Simulation summary

thermal ALD of Rh on Rh(111) using sequential pulses of CpRh(cod), NH$_3$ and H$_2$ (doses: 10 Pa for 2 s then 100 Pa for 10 s then 100 Pa for 10 s, with 5 s purges, cod: 1,5-cyclooctadiene) was studied in a mean-field microkinetic model on r²SCAN+rVV10//rev-vdW-DF2 (worse than guessing on published processes) (remark: this model missed its lab check; the model has no sink for the precursor's carbon, so any that stays limits growth; the slab's lower magnetic state isn't used; no growth of Rh; that may be false, as this functional puts deposition too far uphill), where its net Rh GPC at 100 °C equals 0.00 atoms/nm².

Within r²SCAN-D4/SMD//B3LYP-D4 with 12 explicit outer waters, the aqueous complexation reaction [Ge(OH)$_6$]²⁻ + H$_4$SiO$_4$ = [Ge(H$_2$SiO$_4$)(OH)$_4$]²⁻ + 2 H$_2$O (ligand, in any protonation state: silicate) (remark: not checked against measurements, and ωB97M-V/SMD's mean absolute error on binding constants is 1.8 log units) is found to have a log_10 K (25 °C) of 0.9.

the reaction CH2C(O)CHN(CH2)CH2O* → CH2N(CH2)CHC(CH2)O* + O* on Cu(111) was studied in RPBE//rev-vdW-DF2, where its forward barrier E$_a$,fwd, referenced to the adsorbed reactant equals 0.65 eV.

Within r²SCAN on r²SCAN+rVV10 geometries, an O atom (bonded to 2 H, and to Ru of the surface) of intact adsorbed H2O on Ru(0001) with one hcp-bound O atom per four top-layer Ru atoms (2×2 periodicity) (adsorbed at a surface density of 0.99 × 10¹⁴ per cm²) is found to have an initial-state Bader charge of O (no core hole) of -1.23 e, a QTAIM charge of O in the presence of the core hole, including the hole's charge of -0.95 e and an adsorbate's uptake of Bader electrons in response to core ionisation (overstates the charge transfer) of 0.38.

H interstitial defect in a low-density amorphous InGaZnO$_4$ network (5.24 g cm⁻³) (q = +1, O–H group with O–In = 2.13, 2.19 Å and H···O = 1.78 Å to the next O) was studied in r2SCAN (remark: a learned potential made the glass; this method's wavenumbers just missed their lab check), where its ω(O-H), harmonic stretch equals 3275 cm-1, its d_O-H equals 0.987 Å and its Bader atomic charge of H equals 0.61 e.

an antiparallel bilayer of SnS2 on GaS sliding from AbbA BaC to AbbA CbA stacking (stacking listed bottom to top, anions in uppercase, layers strained to a common in-plane lattice constant) was studied in rev-vdW-DF2 (remark: not checked against measurements; sensitive to the choice of valence shells), where its interlayer binding energy (in AbbA CbA stacking) equals 16.44 meV/Å², its sliding barrier (out of AbbA CbA stacking) equals 16.70 meV per unit cell, its sliding barrier per area (out of AbbA CbA stacking) equals 1.459 meV/Å², its sliding barrier (out of AbbA BaC stacking) equals 13.52 meV per unit cell and its peak interlayer shear stress (out of AbbA CbA stacking) equals 344 MPa.

Within r2SCAN, FeB-type titanium monosilicide in #62 (remark: not checked against measurements) is found to have an areal ballistic conductance for transport normal to the (111) plane of 0.243 ×10¹⁵ S/m² and a ⟨G/A⟩ in the ballistic limit, averaged over all plane normals of 0.240 ×10¹⁵ S/m².

Within transition-state theory on rev-vdW-DF2//r²SCAN+rVV10, the reaction [C4H4N]* + Hf(NMe2)4 → NMe2* + [C4H4N]Hf(NMe2)3 (Hf(NMe2)4 = tetrakis(dimethylamido)hafnium) at a full inhibitor layer of pyrrole (bound by pyrrole + OH* → C4H4N* + H2O; 3.3 per nm²), less one molecule per cell, on amorphous HfO$_2$ with 6.7 OH/nm² (surface cell area 1.19 nm², p = 10 Pa) (remark: not checked against measurements; from a constrained structure, not a true saddle; one patch of a glass that a learned potential made; the products lie above the transition state; with estimated vibrations) is found to have a common logarithm of the forward reaction rate coefficient (per second, from the adsorbed state) at 250 °C of 0.2.

the reaction Re(O)H(g) + e⁻ → ReO⁺(g) + H⁻(g) + e⁻ was studied in CCSD(T)//ωB97X-D3(BJ) (remark: not checked against measurements; some of this molecule's thresholds have a large triples correction; a ground state's spin is unsure), where its thermochemical onset at 0 K equals 10.97 eV.

A cadmium-on-gallium substitution (CdGa) in gallium nitride (charge state -1) was studied in r2SCAN, where its Cd displacement from the ideal lattice site equals 0.02 Å.

the gas-phase dissociation SiMe2I2 → SiMe2I + I was studied in CCSD(T)//ωB97X-D3(BJ) (remark: not checked against measurements), where its bond dissociation energy at 0 K equals 3.24 eV.

The reaction Ru(CO)3(tmm·H)* + H2 → Ru(CO)2(tmm·H)(H2)* + CO on amorphous SiO$_2$ surface with 4.1 OH groups per nm² after Ru(tmm)(CO)$_3$ reacts with O-H* to form O-Ru(CO)$_3$(tmm·H)* (surface cell area 1.45 nm², p = 10 Pa) was studied in transition-state theory on ωB97M-V//r²SCAN+rVV10 (remark: not checked against measurements; a lower path may exist; one patch of a glass that a learned potential made; the ligand could probably leave far faster unaided; the slab has a lower form; with estimated vibrations), where its common logarithm of the forward reaction rate coefficient (per second, from the adsorbed state) at 250 °C equals -1.8.

Within r2SCAN, the Σ7 (111) twist grain boundary in diamond-cubic Si (remark: not checked against measurements; may depend on the cell's size) is found to have a grain boundary formation energy of 0.588 J/m² and a GB excess volume per unit area of 0.16 Å.

HfBi$_2$ in #58 (r2SCAN-relaxed structure, c < a < b) was studied in LAK (remark: without dispersion, so weakly bound layers or chains may lie too far apart), where its areal ballistic conductance for transport normal to the (001) plane equals 0.114 ×10¹⁵ S/m², its areal ballistic conductance for transport normal to the (100) plane equals 0.0747 ×10¹⁵ S/m², its areal ballistic conductance for transport normal to the (010) plane equals 0.119 ×10¹⁵ S/m², its areal ballistic conductance for transport normal to the (110) plane equals 0.0889 ×10¹⁵ S/m², its areal ballistic conductance for transport normal to the (101) plane equals 0.110 ×10¹⁵ S/m² and its areal ballistic conductance for transport normal to the (011) plane equals 0.116 ×10¹⁵ S/m².

Within LDA, wurtzite AlN alloyed with B at 25% of cation sites, with B filling contiguous (0001) planes in turn (Al$_{36}$B$_{12}$N$_{48}$ cell at its equilibrium lattice parameters) (remark: not checked against measurements) is found to have a cell parameter a of 3.074 Å and a c-axis lattice constant of 4.699 Å.

the gas-phase reaction SiH(CH$_3$)$_3$ + HI → SiI(CH$_3$)$_3$ + H$_2$ was studied in ωB97X-D3(BJ), where its 298 K reaction entropy at 1 bar equals -26.6 J/(mol K) and its ZPE correction to ΔH$_{rxn}$ equals -6.0 kJ mol⁻¹.

Within PBEsol, TiO$_2$ in the rutile structure with Sc on 2 of the Ti sites and F on 2 of the O sites in 8 formula units (lowest-energy configuration found, relaxed to zero stress, space group P1, ideal rutile axes with a ≤ b, single domain at 0 K and constant strain) (remark: the same calculation in r2SCAN+rVV10 missed its lab check; the cell is polar, so this may be a frozen ferroelectric's response; undoped rutile TiO2 comes out much too soft) is found to have an effective dielectric constant along the a axis over a ±1 MV/cm field range of 76.7, a field-induced polarization along a at 1 MV/cm (stiffer sense) of 6.44 μC cm⁻², an energy-storage density W at E = 1 MV/cm (E ∥ a, stiffer sense) of 3.17 J/cm³, a P$_{ind}$ at 1 MV/cm along the more polarizable of +a and −a of 6.96 μC cm⁻² and an a-axis stored energy density U at 1 MV/cm for the softer polarity of 3.54 J/cm³.

Within r2SCAN, a free-standing [110] NW (diameter 0.8 nm) of copper dialuminide in #140 (30 atoms per unit cell, composition Al$_{20}$Cu$_{10}$) is found to have an electronic density of states at the Fermi energy, N(E$_F$) of 0.403 states/(eV atom).

wurtzite Al0.67Sc0.33N with As on 4.17% of the anion sites (stress-free, one quasi-random Al32Sc16N46As2 cell) was studied in r²SCAN+rVV10, where its effective coordination number around As equals 4.7 and its average bond length of As equals 2.427 Å.

Within harmonic free energies on RPBE//rev-vdW-DF2, N/Co(0001) adlayer system with atomic N (A = 0.85 nm²) (remark: not checked against measurements; rough, and ignores reactions) is found to have a θ$_{eq}$ at 200 °C and 10 Pa N$_2$ of 0.0 per nm², a θ$_{eq}$ at 300 °C and 10 Pa N$_2$ of 0.0 per nm² and a θ$_{eq}$ at 400 °C and 10 Pa N$_2$ of 0.0 per nm².

Within rev-vdW-DF2, the decomposition of CH$_3$CH$_2$CH* into CH$_3$CH$_2$C* and H* over Si/Ti-terminated TiSi$_2$(131) in the C54 phase (lattice constants ordered a < b < c) (remark: not checked against measurements) is found to have a reaction energy at infinite separation of the adsorbed species of 0.26 eV.

Within r2SCAN, the Σ9 (114)[1-10] symmetric tilt grain boundary in CsCl-type NiAl (remark: not checked against measurements) is found to have a work of separation, W$_{sep}$ of 3.75 J/m².

Within r2SCAN, C on Sn's site in rutile SnO2 in P42/mnm (neutral, C relaxed off the site, like an interstitial beside a vacancy) is found to have an interatomic distance from C to each of its 2 nearest O among the neighbours of C and of its original site of 1.29 Å, a C–O stretching force constant for the 2 nearest O atoms among the neighbors of C and of its initial site of 30.2 eV/Å², an interatomic distance from C to its 3rd nearest O among the neighbours of C and of its original site of 1.31 Å, a longitudinal spring constant between carbon and its 3rd nearest oxygen atom among the neighbors of its relaxed and initial positions of 25.9 eV/Å², a C–O distance (4th to 5th nearest O among the neighbors of C and of its initial site) of 2.90 Å and a stretching constant k(C–O) for the 4th–5th nearest O among atoms neighboring C or its starting site of -0.7 eV/Å².

the gas-phase dissociation AuMe(PF3)⁺ → Au(PF3)⁺ + CH3 was studied in ωB97M-V//ωB97X-D3(BJ) (remark: not checked against measurements), where its energy change on dissociation at 0 K equals 1.46 eV.

O3 adsorbed on Ir(111) precovered with 1.2 (MeCp) per nm² (1.61 nm² cell) was studied in rev-vdW-DF2 (remark: this method missed its lab check on clean surfaces; an adsorbed state may be short-lived; it may split as it lands), where its E$_{ad}$ (negative = bound) equals -2.88 eV.

Nd-doped wurtzite GaN with Nd on 8.33% of cation sites (zero pressure, single Ga$_{44}$Nd$_4$N$_{48}$ SQS realization, uniform (no nucleation or domain walls) switching through the layered hexagonal structure) was studied in PBEsol (remark: not checked against measurements), where its ferroelectric switching barrier equals 403.7 meV per formula unit, its end-point energy difference of the switching path (final minus initial) at fixed dopant arrangement equals 0.8 meV per formula unit and its P$_{sp}$ (half the switching charge along c) equals 126.3 μC cm⁻².

interstitial O in amorphous In-Ga-Zn oxide (In:Ga:Zn = 2:3:1) (charge 0, as a peroxide ion, with O bonded to Ga at 1.94 Å, In at 2.25 Å, Ga at 2.29 Å, and O bonded to In at 2.21 Å, In at 2.35 Å) was studied in r2SCAN (remark: a learned potential made the glass), where its O–O bond length equals 1.464 Å, its highest harmonic LVM wavenumber of the defect in a rigid host equals 913 cm-1 and its Bader charge averaged over those O atoms equals -0.72 e.

The reaction O-[C6H11]* + MoCl5 → O-MoCl4* + [C6H11]Cl at a full inhibitor layer of 3-hexyne (bound by hexyne + H* → C6H11*; 2.7 per nm²), less one molecule per cell, on amorphous TiO$_2$ with 4.1 OH/nm² (supercell area of 1.46 nm²) was studied in HSE06-D3(BJ)//r²SCAN+rVV10 (remark: not checked against measurements; an unconfirmed saddle; one patch of a glass that a learned potential made), where its ΔE‡ relative to the separated reactants equals 0.04 eV and its reaction barrier from the adsorbed state equals 1.48 eV.

Within ωB97X-D3(BJ), gaseous Sn(SiH3)2⁻ (doublet, anion of: bis(silyl)tin) is found to have a Hirshfeld atomic charge of Sn of -0.34 e, a Hirshfeld charge on each silyl ligand of -0.33 e, a Hirshfeld spin population on the Sn atom of 0.78 and a Hirshfeld spin population on each silyl ligand of 0.11.

rutile TiO2 with 1 Y for Ti and 1 interstitial Li in 8 formula units (lowest arrangement found, stress-free, space group P1, the ideal rutile cell's axes a ≤ b) was studied in PBEsol on r²SCAN+rVV10 geometries (remark: not checked against measurements), where its avg. Ti Born effective charge (BEC, aa component) equals 5.04 e, its bb component of the Born effective charge tensor averaged over Ti sites equals 5.40 e, its Born effective charge along c averaged over all Ti ions equals 6.69 e, its avg. Y Born effective charge (BEC, aa component) equals 4.14 e, its bb component of the Born effective charge tensor averaged over Y sites equals 4.23 e and its Born effective charge along c averaged over all Y ions equals 5.03 e.

Within scalar-relativistic r²SCAN, an isolated pair of neutral Al and Sr atoms (lowest electronic state found) is found to have an excitation energy from the lowest to the next electron configuration found at 0.2 Å of 0.67 eV, an excitation energy from the lowest to the next electron configuration found at 0.25 Å of 0.11 eV, an excitation energy from the lowest to the next electron configuration found at 0.3 Å of 0.77 eV, an excitation energy from the lowest to the next electron configuration found at 0.35 Å of 0.15 eV, an excitation energy from the lowest to the next electron configuration found at 0.4 Å of 0.66 eV and an excitation energy from the lowest to the next electron configuration found at 0.5 Å of 0.81 eV.

aluminum and tantalum co-doped tetragonal-phase ZrO$_2$ (P42/nmc), at 6.25% and 6.25% of cation sites, respectively (fully relaxed, single Zr$_{28}$Al$_2$Ta$_2$O$_{64}$ SQS) was studied in HSE06 (remark: not checked against measurements; the tetragonal cell is distorted, and is tetragonal only on average; the cell is held, and may deform if free), where its mean high-frequency relative permittivity equals 4.58.